- CuInAl2Ga2O8 in Imm2, no. 44: BEEF-vdW (remark: doubtful: it includes the strain energy of another functional's geometry) energy of mixing from CuInAl4O8 and CuInGa4O8 in the F-43m structure 4.301 meV/atom
- CuInAl3GaO8 in R3m, no. 160: HSE06 hybrid DFT (remark: doubtful: it includes the strain energy of another functional's geometry) energy of mixing from CuInAl4O8 and CuInGa4O8 in the F-43m structure 3.298 meV/atom